Relaxed structures from a DFT study of an adlayer of CH3O on Al-terminated Ni2Al3(10-11)

They can include metastable forms and reference structures, such as a clean host or a free molecule. Learned potentials proposed many of the starting structures, and made any amorphous part.

A slab (Al60C16H48Ni30O16), relaxed in rev-vdW-DF2 with the first 50 atoms held:
170
Lattice="11.7163 0 0 -5.5533 10.3166 0 0 0 25" pbc="T T F"
Al 5.361 1.13 6
Al 1.908 3.193 6
Al -1.546 5.256 6
Al 6.716 7.32 6
Al 3.262 9.383 6
Al 2.685 0.572 6.107
Al 8.154 1.882 6.054
Al -0.769 2.635 6.107
Al 4.7 3.946 6.054
Al 7.493 4.698 6.107
Al 1.246 6.009 6.054
Al 4.039 6.762 6.107
Al -2.208 8.072 6.054
Al 0.585 8.825 6.107
Al 6.055 10.136 6.054
Ni 9.837 0.777 7.418
Ni 6.383 2.841 7.418
Ni 2.929 4.904 7.418
Ni -0.524 6.967 7.418
Ni -3.978 9.031 7.418
Ni 7.162 0.221 7.528
Ni 3.708 2.284 7.528
Ni 0.254 4.348 7.528
Ni -3.2 6.411 7.528
Ni 5.063 8.474 7.528
Al 2.598 0.427 8.839
Al -0.856 2.49 8.839
Al 7.407 4.553 8.839
Al 3.953 6.617 8.839
Al 0.499 8.68 8.839
Al 5.391 1.179 8.892
Al 8.184 1.932 8.946
Al 1.937 3.243 8.892
Al 4.73 3.995 8.946
Al -1.517 5.306 8.892
Al 1.276 6.059 8.946
Al 6.746 7.369 8.892
Al -2.178 8.122 8.946
Al 3.292 9.433 8.892
Al 6.085 10.185 8.946
Ni 7.074 0.074 10.257
Ni 3.62 2.138 10.257
Ni 0.166 4.201 10.257
Ni -3.287 6.264 10.257
Ni 4.975 8.328 10.257
Ni 0.945 1.582 10.366
Ni 9.207 3.645 10.366
Ni 5.753 5.708 10.366
Ni 2.299 7.771 10.366
Ni -1.155 9.835 10.366
Al -0.953 2.311 11.532
Al 5.477 1.296 11.58
Al 1.954 3.338 11.634
Al 8.063 1.825 11.713
Al 4.641 3.893 11.689
Al 1.178 5.904 11.691
Al 3.93 6.629 11.696
Al -2.233 7.953 11.679
Al 0.566 8.728 11.681
Al 3.359 9.509 11.739
Al 6.062 9.978 11.739
Al 2.686 0.502 11.782
Al 7.397 4.651 11.788
Al -1.488 5.329 11.832
Al 6.798 7.417 11.777
Ni -1.112 9.644 13.046
Ni 0.895 1.377 13.128
Ni 9.014 3.534 13.174
Ni 5.604 5.676 13.181
Ni -0.367 7.077 13.16
Ni 2.131 7.614 13.184
Ni -3.831 9.115 13.154
Ni 6.318 3.102 13.338
Ni 3.031 4.911 13.305
Ni 9.938 0.874 13.466
Al 4.953 1.353 14.01
Al -0.609 2.851 13.98
Al 2.307 2.884 14.136
Al 3.969 6.803 14.439
Al 3.285 9.349 14.382
Al 6.661 7.648 14.502
Al 7.925 1.847 14.56
Al -1.793 5.161 14.597
Al -2.209 8.274 14.62
Al 1.381 5.777 14.72
Al 0.519 8.939 14.668
Al 2.076 0.2 15.014
Al 4.552 4.073 15.034
O -0.054 4.404 15.036
O 7.372 0.068 15.122
O 3.493 1.409 15.26
Al 7.353 4.433 15.272
O -1.565 6.778 15.429
Al 11.032 0.385 15.608
O 7.527 6.368 15.573
O 3.624 8.093 15.843
O 6.094 8.889 15.945
H -0.451 2.732 16.222
O 7.368 2.696 16.207
H 1.281 3.336 16.204
C 0.219 3.606 16.212
O 9.138 4.492 16.19
O -2.676 9.227 16.185
H 4.78 0.223 16.349
H 5.208 1.972 16.277
O 5.811 4.639 16.315
O 1.002 0.859 16.363
C 4.392 1.247 16.393
C 7.632 0.199 16.544
O 1.801 5.759 16.472
H 5.485 6.671 16.461
H 0.151 7.002 16.535
O 0.196 8.899 16.499
O 3.496 3.626 16.593
C -0.836 6.586 16.637
H 8.507 0.833 16.681
H -0.765 5.533 16.811
H 4.095 5.619 16.795
C 5.179 5.733 16.925
C 7.83 6.619 16.949
H 2.287 9.548 16.929
H 6.747 0.582 17.018
O 10.262 1.059 17.14
H 0.024 4.152 17.125
H -2.854 6.41 17.16
H -4.084 7.653 17.165
H 2.114 7.68 17.169
C 3.177 7.884 17.182
H 3.883 1.437 17.331
C 5.858 8.819 17.363
H 2.13 2.151 17.472
H -1.34 7.03 17.491
C 1.287 1.477 17.609
C 7.098 2.612 17.605
H 9.561 3.074 17.617
C 9.369 4.145 17.552
H 7.242 5.983 17.621
H 3.691 7.045 17.642
C -2.595 9.225 17.605
H 4.887 9.232 17.584
H 6.197 2.021 17.819
C 1.574 5.558 17.826
H 5.892 7.815 17.776
H 3.383 8.737 17.837
C 0.295 8.996 17.889
H 6.579 9.444 17.892
H 0.425 2.059 17.952
C 3.857 3.601 17.953
H 6.898 3.61 18.006
H -1.497 4.676 18.002
H 5.392 5.765 18.009
H -2.053 8.36 17.975
H -2.095 10.116 17.99
H 4.912 3.357 18.119
H 1.598 4.494 18.108
H -3.583 9.19 18.062
H 7.919 2.156 18.169
H 8.517 4.417 18.183
H 0.61 5.971 18.19
H 1.323 9.015 18.285
H -0.178 9.92 18.273
H 1.516 0.75 18.402
H -0.188 8.15 18.408
C 10.114 0.915 18.522
H 3.271 2.859 18.535
H 3.679 4.555 18.472
H 2.339 6.05 18.453
H 9.159 0.405 18.784
H 10.923 0.343 19.012
H 10.09 1.901 19.027
